wurtzite-type GaN with zinc substituted on 4.17% and hafnium on 4.17% of the cation sites, cell and ions relaxed to zero stress, one Ga₄₄Zn₂Hf₂N₄₈ SQS cell, single ferroelectric domain
functional: PBEsol
remark: not checked against measurements
C11: 327 GPa
C12: 129 GPa
C13: 99 GPa
C33: 353 GPa
C44: 86 GPa

Pca2₁ Hf₀.₅Zr₀.₅O₂ with 6.25% Sn on the cation sites, (001) film with εxx = εyy = +2% in the film plane, one quasirandom Hf₁₅Zr₁₅Sn₂O₆₄ supercell, monodomain, index 1 for the long axis, index 3 for the polarization direction relative to fluorite
functional: r2SCAN
remark: not checked against measurements
C11: 159 GPa
C22: 358 GPa
C33: 347 GPa
C23: 103 GPa
C13: 31 GPa
C12: 41 GPa

Mg-doped wurtzite BeO with Mg on 4.17% of cation sites, cell and ions relaxed to zero stress, one Be₄₆Mg₂O₄₈ SQS cell, single ferroelectric domain
functional: r2SCAN
remark: not checked against measurements
C11: 434 GPa
C12: 126 GPa
C13: 96 GPa
C33: 459 GPa
C44: 139 GPa

wurtzite AlN alloyed with Y at 8.33% of cation sites, with Y filling contiguous (0001) planes in turn, no applied stress or strain, Al₄₄Y₄N₄₈ cell, mono-domain
functional: LDA
remark: not checked against measurements
C11: 348 GPa
C12: 137 GPa
C13: 120 GPa
C33: 320 GPa
C44: 93 GPa

Pca2₁ HfO₂ with 12.5% Ce on the cation sites, (111) film with εxx = εyy = 0% in the film plane, one quasirandom Hf₂₈Ce₄O₆₄ supercell, monodomain, index 1 for the long axis, index 3 for the polarization direction relative to fluorite
functional: LDA
remark: not checked against measurements
C11: 395 GPa
C22: 402 GPa
C33: 393 GPa
C23: 147 GPa
C13: 139 GPa
C12: 165 GPa

wurtzite AlN with Mg on 8.33% of the cation sites and Ti on 8.33% of the cation sites, (0001) film at 0% biaxial strain, one quasi-random Al40Mg4Ti4N48 cell, single domain
functional: r2SCAN
remark: not checked against measurements
C11: 367 GPa
C12: 139 GPa
C13: 113 GPa
C33: 312 GPa
C44: 113 GPa

wurtzite-type AlN with gallium substituted on 16.7% and gadolinium on 16.7% of the cation sites, cell and ions relaxed to zero stress, one Al₃₂Ga₈Gd₈N₄₈ SQS cell, single ferroelectric domain
functional: r²SCAN+rVV10
remark: not checked against measurements
C11: 302 GPa
C12: 136 GPa
C13: 113 GPa
C33: 303 GPa
C44: 87 GPa

wurtzite GaN with Ca on 8.33% of the cation sites and Si on 8.33% of the cation sites, stress-free, one quasi-random Ga40Ca4Si4N48 cell, single domain
functional: HSE06
remark: not checked against measurements
C11: 324 GPa
C12: 125 GPa
C13: 103 GPa
C33: 343 GPa
C44: 87 GPa

polar o-phase of HfO₂ (Pca2₁), coherently strained (011) film, 0% biaxial, single ferroelectric domain, 1-axis long, 3-axis parallel to the fluorite-referenced polarization
functional: LDA
remark: not checked against measurements
C11: 434 GPa
C22: 420 GPa
C33: 404 GPa
C23: 141 GPa
C13: 136 GPa
C12: 174 GPa

Gd–Si co-doped polar o-phase ZrO₂ (Pca2_1) with Gd on 6.25% and Si on 3.12% of cation sites, compensated by vacancies on 1.56% of O sites, fully relaxed, one Zr₂₉Gd₂SiO₆₃ special quasirandom structure (SQS), single-domain, x_1 along the long axis and x_3 along P, with P referenced to fluorite
functional: LDA
remark: not checked against measurements
C11: 349 GPa
C22: 380 GPa
C33: 377 GPa
C23: 136 GPa
C13: 132 GPa
C12: 151 GPa

wurtzite-type AlN with magnesium substituted on 16.7% and zirconium on 16.7% of the cation sites, (0001) layer biaxially strained by +3%, one quasi-random Al₃₂Mg₈Zr₈N₄₈ structure, one polar domain
functional: r2SCAN
remark: not checked against measurements
C11: 275 GPa
C12: 114 GPa
C13: 116 GPa
C33: 162 GPa
C44: 115 GPa

ZrO₂ (polar orthorhombic Pca2₁) doped with Sr on 3.12% of the cation sublattice and charge-balanced by vacancies on 1.56% of O sites, (111) film with εxx = εyy = +1% in the film plane, one quasirandom Zr₃₁SrO₆₃ supercell, monodomain, index 1 for the long axis, index 3 for the polarization direction relative to fluorite
functional: r2SCAN
remark: not checked against measurements
C11: 303 GPa
C22: 356 GPa
C33: 359 GPa
C23: 115 GPa
C13: 88 GPa
C12: 113 GPa

Lu-doped wurtzite AlN with Lu on 16.7% of cation sites, (0001) layer biaxially strained by 0%, one quasi-random Al₄₀Lu₈N₄₈ structure, one polar domain
functional: PBEsol
remark: not checked against measurements
C11: 314 GPa
C12: 138 GPa
C13: 120 GPa
C33: 266 GPa
C44: 95 GPa

wurtzite-structure GaN with 18.8% cation-site occupancy by silicon and 6.25% charge-compensating metal-site vacancies, cell and ions relaxed to zero stress, one Ga₃₆Si₉N₄₈ SQS cell, single ferroelectric domain
functional: LDA
remark: not checked against measurements
C11: 345 GPa
C12: 126 GPa
C13: 92 GPa
C33: 375 GPa
C44: 93 GPa

HfO₂ (polar orthorhombic Pca2₁) doped with Yb on 18.8% of the cation sublattice and charge-balanced by vacancies on 4.69% of O sites, fully relaxed, one Hf₂₆Yb₆O₆₁ special quasirandom structure (SQS), single-domain, x_1 along the long axis and x_3 along P, with P referenced to fluorite
functional: PBEsol
remark: not checked against measurements; the polar phase is strongly distorted; a more distorted form of the stress-free polar phase is lower
C11: 319 GPa
C22: 396 GPa
C33: 388 GPa
C23: 133 GPa
C13: 103 GPa
C12: 130 GPa

HfO₂:(Mg,Ta) in the polar Pca2₁ phase, on 6.25% and 12.5% of cation sites respectively, fully relaxed, one Hf₂₆Ta₄Mg₂O₆₄ special quasirandom structure (SQS), single-domain, x_1 along the long axis and x_3 along P, with P referenced to fluorite
functional: r2SCAN
remark: not checked against measurements
C11: 333 GPa
C22: 397 GPa
C33: 393 GPa
C23: 124 GPa
C13: 88 GPa
C12: 126 GPa

polar o-phase of ZrO₂ (Pca2₁), coherently strained (111) film, +2% biaxial, single ferroelectric domain, 1-axis long, 3-axis parallel to the fluorite-referenced polarization
functional: LDA
remark: not checked against measurements
C11: 347 GPa
C22: 380 GPa
C33: 371 GPa
C23: 122 GPa
C13: 104 GPa
C12: 132 GPa

anion-doped polar o-Hf₀.₅Zr₀.₅O₂ with 9.38% of the anion sites occupied by N and 4.69% of the O sites vacant as charge compensation, fully relaxed, one Hf₁₆Zr₁₆O₅₅N₆ special quasirandom structure (SQS), single-domain, x_1 along the long axis and x_3 along P, with P referenced to fluorite
functional: HSE06
remark: not checked against measurements; the polar phase is strongly distorted; a more distorted form of the stress-free polar phase is lower
C11: 365 GPa
C22: 421 GPa
C33: 403 GPa
C23: 139 GPa
C13: 114 GPa
C12: 143 GPa

Pca2₁ HfO₂ with 6.25% Ce on the cation sites, (111) film with εxx = εyy = -2% in the film plane, one quasirandom Hf₃₀Ce₂O₆₄ supercell, monodomain, index 1 for the long axis, index 3 for the polarization direction relative to fluorite
functional: r2SCAN
remark: not checked against measurements
C11: 422 GPa
C22: 424 GPa
C33: 412 GPa
C23: 148 GPa
C13: 137 GPa
C12: 174 GPa

ZrO₂:(Ga,Ta) in the polar Pca2₁ phase, on 6.25% and 6.25% of cation sites respectively, fully relaxed, one Zr₂₈Ga₂Ta₂O₆₄ special quasirandom structure (SQS), single-domain, x_1 along the long axis and x_3 along P, with P referenced to fluorite
functional: HSE06
remark: not checked against measurements
C11: 278 GPa
C22: 383 GPa
C33: 391 GPa
C23: 126 GPa
C13: 75 GPa
C12: 103 GPa

Zn-doped wurtzite BeO with Zn on 33.3% of cation sites, cell and ions relaxed to zero stress, one Be₃₂Zn₁₆O₄₈ SQS cell, single ferroelectric domain
functional: r2SCAN
remark: not checked against measurements
C11: 324 GPa
C12: 129 GPa
C13: 112 GPa
C33: 346 GPa
C44: 89 GPa

wurtzite-type AlN with Y substituting 16.7% of the cations in c-axis-oriented columns, no applied stress or strain, Al₄₀Y₈N₄₈ cell, mono-domain
functional: r²SCAN+rVV10
remark: not checked against measurements
C11: 322 GPa
C12: 147 GPa
C13: 111 GPa
C33: 324 GPa
C44: 100 GPa

wurtzite-type GaN with lithium substituted on 8.33% and phosphorus on 8.33% of the cation sites, cell and ions relaxed to zero stress, one Ga₄₀Li₄P₄N₄₈ SQS cell, single ferroelectric domain
functional: r²SCAN+rVV10
remark: not checked against measurements
C11: 317 GPa
C12: 119 GPa
C13: 89 GPa
C33: 322 GPa
C44: 85 GPa

polar orthorhombic (Pca21) Hf0.5Zr0.5O2 with V on 12.5% of the cation sites and N on 6.25% of the anion sites, stress-free, one quasi-random Hf14Zr14V4O60N4 cell, single domain, axis 1 the long one and 3 along the polarization as counted from fluorite
functional: LDA
remark: not checked against measurements
C11: 294 GPa
C22: 367 GPa
C33: 368 GPa
C23: 128 GPa
C13: 97 GPa
C12: 116 GPa

wurtzite GaN with Er on 16.7% of the cation sites, stress-free, one quasi-random Ga40Er8N48 cell, single domain
functional: r2SCAN
remark: not checked against measurements
C11: 291 GPa
C12: 130 GPa
C13: 111 GPa
C33: 287 GPa
C44: 79 GPa

polar orthorhombic (Pca21) ZrO2 with Ce on 6.25% of the cation sites, with the dopants filling adjacent cation planes in turn, normal to the polar phase's c axis, stress-free, Zr30Ce2O64 cell, single domain, axis 1 the long one and 3 along the polarization as counted from fluorite
functional: HSE06
remark: not checked against measurements
C11: 338 GPa
C22: 399 GPa
C33: 392 GPa
C23: 133 GPa
C13: 100 GPa
C12: 133 GPa

Dy-doped wurtzite AlN with Dy on 25% of cation sites, cell and ions relaxed to zero stress, one Al₃₆Dy₁₂N₄₈ SQS cell, single ferroelectric domain
functional: LDA
remark: not checked against measurements
C11: 284 GPa
C12: 138 GPa
C13: 124 GPa
C33: 257 GPa
C44: 82 GPa

Hf₀.₅Zr₀.₅O₂ (polar orthorhombic Pca2₁) doped with Y on 6.25% of the cation sublattice and charge-balanced by vacancies on 1.56% of O sites, (001) film with εxx = εyy = +1% in the film plane, one quasirandom Hf₁₅Zr₁₅Y₂O₆₃ supercell, monodomain, index 1 for the long axis, index 3 for the polarization direction relative to fluorite
functional: LDA
remark: not checked against measurements
C11: 359 GPa
C22: 381 GPa
C33: 362 GPa
C23: 125 GPa
C13: 118 GPa
C12: 140 GPa

ZrO₂ (polar orthorhombic Pca2₁) doped with Pb on 6.25% of the cation sublattice and charge-balanced by vacancies on 3.12% of O sites, fully relaxed, one Zr₃₀Pb₂O₆₂ special quasirandom structure (SQS), single-domain, x_1 along the long axis and x_3 along P, with P referenced to fluorite
functional: r2SCAN
remark: not checked against measurements
C11: 315 GPa
C22: 329 GPa
C33: 330 GPa
C23: 109 GPa
C13: 89 GPa
C12: 112 GPa

wurtzite-type AlN with beryllium substituted on 12.5% and tin on 12.5% of the cation sites, cell and ions relaxed to zero stress, one Al₃₆Be₆Sn₆N₄₈ SQS cell, single ferroelectric domain
functional: r2SCAN
remark: not checked against measurements
C11: 368 GPa
C12: 128 GPa
C13: 105 GPa
C33: 342 GPa
C44: 109 GPa

HfO₂ (polar orthorhombic Pca2₁) doped with Sr on 3.12% of the cation sublattice and charge-balanced by vacancies on 1.56% of O sites, (111) film with εxx = εyy = +2% in the film plane, one quasirandom Hf₃₁SrO₆₃ supercell, monodomain, index 1 for the long axis, index 3 for the polarization direction relative to fluorite
functional: r²SCAN+rVV10
remark: not checked against measurements
C11: 308 GPa
C22: 374 GPa
C33: 375 GPa
C23: 113 GPa
C13: 83 GPa
C12: 112 GPa

wurtzite Al0.67Sc0.33N with Ga on 16.7% of the cation sites, stress-free, one quasi-random Al24Sc16Ga8N48 cell, single domain
functional: r²SCAN+rVV10
remark: not checked against measurements
C11: 306 GPa
C12: 150 GPa
C13: 132 GPa
C33: 217 GPa
C44: 96 GPa